According to GGA-PBEsol, rhombohedral Bi in R-3m, no. 166 ((10-10) plane strained biaxially by +1%) has a DOS near EF (about ±0.2 eV) of 0.107 states/eV per atom, an E_strain of 1.143 meV/atom and a direction-averaged in-plane stress σip (positive for tension) of 0.597 GPa.

At the GGA-PBEsol level, Hg3Pb2Rb2S8 in P-1, no. 2 shows an aggregate shear-wave velocity VS of 1.157 km s⁻¹ and a Debye characteristic temperature from elastic data of 126.7 K.